Calculated properties

At the PBEsol level, AgCuBi in #139 (-1.2% strain applied along the [100] axis) shows a density of states N(E) averaged over approximately EF ± 0.2 eV of 0.407 states/eV per atom, an elastic strain energy of 0.541 meV/atom and a σ (uniaxial, tension positive) of -0.797 GPa.

According to BEEF-vdW, Sr₂Ni₂Al in #71 has a density of states N(E) averaged over approximately EF ± 0.2 eV of 0.557 states/eV per atom.

According to PBEsol, Sc₂FeRu₃C₂P₂ in #8 ((100)-plane biaxial strain: +1.6%, cell clamped out of plane) has a density of states N(E) averaged over approximately EF ± 0.2 eV of 0.408 states/eV per atom, an elastic strain energy of 8.847 meV/atom and an average of the two in-plane principal stresses (tension taken as positive) of 6.754 GPa.

According to r2SCAN+rVV10, CoPd2CuSn4 in P3m1 (on the lattice of CoAu2CuSn4) has a density of states N(E) averaged over approximately EF ± 0.2 eV of 0.567 states/eV per atom.